interstitial H in amorphous In-Si oxide (In:Si = 5:1) was studied in r2SCAN (remark: a learned potential made the glass; not checked against measurements; leaves out levels buried in the valence band; some of its traps are shallow in r2SCAN, and may ionise in a larger cell), where its standard deviation over sites of the filled Kohn-Sham defect level (charge -1, as a hydroxyl beside two trapped electrons) equals 0.30 eV.
an O vacancy holding one H in amorphous In-Sn-Zn oxide (In:Sn:Zn = 4:1:1) was studied in DD-PBE0 (remark: a learned potential made the glass; not checked against measurements; leaves out levels buried in the valence band; some of its traps are shallow in r2SCAN, and may ionise in a larger cell), where its standard deviation over sites of the filled Kohn-Sham defect level (charge -1) equals 0.61 eV.
interstitial H in amorphous Sn-Zn oxide (Sn:Zn = 2:1) was studied in HSE06 (relaxed in HSE06) (remark: a learned potential made the glass; not checked against measurements; leaves out levels buried in the valence band; some of its traps are shallow in r2SCAN, and may ionise in a larger cell), where its standard deviation over sites of the filled Kohn-Sham defect level (charge -1, as a hydroxyl beside two trapped electrons) equals 0.53 eV.